| Crystal | Case | Method | Remark | Result |
|---|---|---|---|---|
| NiAl growth by thermal ALD on the aluminum-terminated (100) surface of NiAl with Ni(C3H5)(C5H5) as the first precursor and Al(C2H5)3 as the second | doses: 10 Pa for 2 s then 100 Pa for 10 s, with 5 s purges | a mean-field microkinetic model on r2SCAN+rVV10//rev-vdW-DF2 (worse than guessing on published processes) | this model missed its lab check; growth from the precursor alone may be false; the precursor already loosens a ligand as it lands; the model has no sink for the precursor's carbon, so any that stays limits growth; growth, off the film's composition, with solid C favoured; the co-reactant alone keeps depositing its own metal; not yet steady | net Al deposition per ALD cycle at 400 °C 2.1 atoms/nm²; net Ni deposition per ALD cycle at 400 °C 1.3 atoms/nm² |
| thermal ALD of CuAl2 on Al/Cu-terminated θ-CuAl2(101) from [Cu(iPr-amd)]2, then AlH(CH3)2 | doses: 10 Pa for 2 s then 100 Pa for 10 s, with 5 s purges, iPr-amd: N,N'-diisopropylacetamidinate | a mean-field microkinetic model on rev-vdW-DF2 (worse than guessing on published processes) | this model missed its lab check; growth from the precursor alone may be false; the precursor already loosens a ligand as it lands; the model has no sink for the precursor's carbon, so any that stays limits growth; saturation is unsure, as dense layers rebuild the surface; unlimited, CVD-like growth from an endless supply of gas, off the film's composition, with solid C favoured; the amount may depend on the film's assumed reach; the co-reactant alone keeps depositing its own metal | net Al deposition per ALD cycle at 400 °C 4e+06 atoms/nm²; net Cu deposition per ALD cycle at 400 °C 21 atoms/nm² |
| thermal ALD of Ni2Al3 on Al-terminated Ni2Al3(10-11) from NiCp(NO), then AlH3(N(CH3)3) | doses: 10 Pa for 2 s then 100 Pa for 10 s, with 5 s purges | a mean-field microkinetic model on rev-vdW-DF2 (worse than guessing on published processes) | this model missed its lab check; growth from the precursor alone may be false; the model has no sink for the precursor's carbon, so any that stays limits growth; saturation is unsure, as dense layers rebuild the surface; the cycles deposit an excess of the co-reactant's metal, with solid Al2O3 favoured; the co-reactant alone keeps depositing its own metal; not yet steady | net Al deposition per ALD cycle at 300 °C 1.1e+07 atoms/nm²; net Ni deposition per ALD cycle at 300 °C 0.038 atoms/nm² |